First-principles data

Q: What does r2SCAN give for Bi3InO7 (C2221)?
A: The first-neighbor distance r(In–O) is 2.15 angstrom and the first-neighbor distance r(Bi–O) is 2.16 angstrom.

Task: estimate the r2SCAN + SOC result for free holes in Mg3Cu2Zn2P4 (P-3m1) (remark: The undoped crystal's own electrons and holes change the coefficient by 10 μV/K or more up to 10²⁰ per cm³ at 300 K, up to 10²⁰ at 600 K and up to 10²⁰ at 900 K, and the second set's often at heavier doping and lower temperature too. Those values, of which some even have their sign reversed, hang on the overlap, and on giving electrons and holes the same relaxation time. r2SCAN can close a real gap. HSE06 gives these bands a gap of 0.13 eV).
Answer: 600 K Seebeck coefficient when doped to 1e+18 carriers per cubic centimeter -13 μV K⁻¹, 600 K Seebeck coefficient when doped to 1e+19 carriers per cubic centimeter -10 μV K⁻¹, 600 K Seebeck coefficient when doped to 1e+20 carriers per cubic centimeter 18 μV K⁻¹ and 600 K Seebeck coefficient when doped to 1e+21 carriers per cubic centimeter 40 μV K⁻¹

Q: What does HSE06 + SOC give for free holes in As2TeSe2 (R3m)?
A: The 300 K Seebeck coefficient when doped to 1e+18 carriers per cubic centimeter is 552 μV K⁻¹, the 300 K Seebeck coefficient when doped to 1e+19 carriers per cubic centimeter is 356 μV K⁻¹, the 300 K Seebeck coefficient when doped to 1e+20 carriers per cubic centimeter is 178 μV K⁻¹ and the 300 K Seebeck coefficient when doped to 1e+21 carriers per cubic centimeter is 56 μV K⁻¹.

Task: estimate the r2SCAN+U result for CuCr(PO4)2 (P21/m) (at 600 kelvin).
Answer: lattice thermal conductivity 3.9 W/mK, isotopically pure lattice thermal conductivity 3.9 W/mK, phonon thermal conductivity κph in grains of size 100 nm 3.0 W/mK, phononic thermal diffusivity 1.1 mm²/s, CV 3.40 MJ/(m³ K) and heat-capacity-weighted anharmonic linewidth (% of frequency) 3.1

Q: What does r2SCAN+U give for MnTi2SbO8 (Cmmm)?
A: The highest lattice vibrational frequency is 785 1/cm, the first moment of the normalized phonon density of states is 394 1/cm, the first-moment Debye temperature is 757 K, the widest gap in the phonon density of states is 0 1/cm, the zero-point vibrational energy is 73.4 meV per atom and the gravimetric heat capacity at constant volume (298 K) is 0.547 J g⁻¹ K⁻¹.

Task: estimate the r2SCAN + SOC result for free holes in ZnIn2TeS3 (P1).
Answer: 300 K Seebeck coefficient when doped to 1e+18 carriers per cubic centimeter 469 μV K⁻¹, 300 K Seebeck coefficient when doped to 1e+19 carriers per cubic centimeter 278 μV K⁻¹, 300 K Seebeck coefficient when doped to 1e+20 carriers per cubic centimeter 128 μV K⁻¹ and 300 K Seebeck coefficient when doped to 1e+21 carriers per cubic centimeter 56 μV K⁻¹

Task: estimate the r2SCAN result for Ta2Co2GaSb (I-42d) (at 300 K).
Answer: κph ∥ a 17 W/mK, κph ∥ b 17 W/mK and κL,c 15 W/mK

Task: estimate the r2SCAN + SOC result for free holes in BeZnSi2P4 (I-4).
Answer: 900 K Seebeck coefficient when doped to 1e+18 carriers per cubic centimeter 712 μV K⁻¹, 900 K Seebeck coefficient when doped to 1e+19 carriers per cubic centimeter 514 μV K⁻¹, 900 K Seebeck coefficient when doped to 1e+20 carriers per cubic centimeter 319 μV K⁻¹ and 900 K Seebeck coefficient when doped to 1e+21 carriers per cubic centimeter 141 μV K⁻¹

Q: What does r2SCAN give for Ti4N3 (Cmmm)?
A: The r.m.s. amplitude of vibration of titanium parallel to the a axis at 298 K is 0.057 angstrom, the r.m.s. amplitude of vibration of titanium parallel to the b axis at 298 K is 0.055 angstrom, the √⟨u_c²⟩ of Ti at 298 K is 0.056 angstrom, the r.m.s. amplitude of vibration of nitrogen parallel to the a axis at 298 K is 0.061 angstrom, the r.m.s. amplitude of vibration of nitrogen parallel to the b axis at 298 K is 0.060 angstrom and the √⟨u_c²⟩ of N at 298 K is 0.058 angstrom.

Q: What does r2SCAN+rVV10 give for ZrTiS4 (C2/m)?
A: The lattice vibrational free energy at 50 K is 41 meV per atom, the lattice vibrational free energy at 100 K is 38 meV per atom, the lattice vibrational free energy at 200 K is 24 meV per atom, the lattice vibrational free energy at 298 K is 0.0 meV per atom, the lattice vibrational free energy at 600 K is -115 meV per atom and the lattice vibrational free energy at 1000 K is -326 meV per atom.

Q: What does r2SCAN give for Ta3Ga2 (P4/mbm)?
A: The phonon energy ħω below which 50% of the resistivity ρ(77 K) arises is 13 meV.

Q: What does r2SCAN and r2SCAN+rVV10 give for Ba5OSe4 (I4) (remark: signs depend on the cell's orientation)?
A: The r51 (electronic contribution) is 0.08 pm/V, the r33 (electronic contribution) is -1.31 pm/V, the r13 (electronic contribution) is 0.08 pm/V and the r41 (electronic contribution) is 0.00 pm/V.